First-principles data

According to PBE, AsAlNP [Pmm2] (using the GaAlNP cell parameters) has a calculated band gap of 0.00 eV.